Simulation summary

formula, case, theory, remark, result
Pca2_1 ZrO2 (001) slab in vacuum (8 cation layers), "polar axis c, with 1 × (F⁻ added on the positive face and O replaced by F on the negative face) per 27 Å² cell", r²SCAN+rVV10, not checked against measurements, spacing between cation layers 7 and 8 (counted from the polarization's positive face) 2.517 Å
a free-standing (101) film of 8 cation layers cut from polar orthorhombic (Pca21) HfO2, "polar axis c, with 1 HF taken up on each face per 36 Å² cell", r²SCAN+rVV10, not checked against measurements, spacing between cation layers 7 and 8 (counted from the polarization's positive face) 1.682 Å
isolated slab with 8 metal-atom layers built from bulk P21/c Hf0.5Zr0.5O2 in the (-101) orientation, "Hf and Zr in alternate planes, with 1 × (O added as a peroxide) on each face per 35 Å² cell", r²SCAN+rVV10, not checked against measurements, spacing between cation layers 7 and 8 (counted from the face with the higher vacuum level) 1.893 Å